DFT results

Formula; Symmetry; System; Functional; Remark; Result; lab value
Ag3SO4F; P-43m; biaxially strained by -1.2% in the (001) plane; HSE06; -; "computed smallest direct gap 3.756 eV; hole conductivity effective mass (directional harmonic mean) 1.257 m_e; E_strained − E_unstrained 0.465 meV per atom; half-trace of the in-plane stress tensor (compression negative) -0.373 GPa"; -
Sn2PtSe6; C2/m; +2% biaxial strain in the (001) plane; r2SCAN+rVV10; -; computed smallest direct gap 1.092 eV; -
Yb2H3Br; P-3m1; -; HSE06; 4f levels left out; computed smallest direct gap 3.061 eV; -
C2H6Br2SSe; P21/c; at 1.5 GPa; r2SCAN+D3(BJ); -; computed smallest direct gap 2.529 eV; -
Mg3LuSc2N3O3; C2/m; -; HSE06; -; "computed smallest direct gap 1.943 eV; hole conductivity effective mass (directional harmonic mean) 0.335 m_e"; -
Ti2Sn3S5Se5; Cm; -; PBE0; -; computed smallest direct gap 1.891 eV; -
C7H13ClN2O5; P21/c; +3.6% shear strain between [001] and [010]; HSE06+D3(BJ); -; "computed smallest direct gap 6.342 eV; shear stress σ_s 0.121 GPa"; -
6H-SiC; P63mc; shear strain of +1.5% between the [1-100] and [11-20] directions; HSE06; -; "computed smallest direct gap 4.112 eV; hole conductivity effective mass (directional harmonic mean) 0.670 m_e; median photon energy of the optical transitions 8.897 eV; E_strained − E_unstrained 1.487 meV per atom; shear stress σ_s 3.093 GPa"; "SiC (6H, P63mc): hole mass 1 m_e (p-type, Hall measurements); unstrained SiC (cubic, F-43m): smallest direct gap 6.0 eV (300 K)"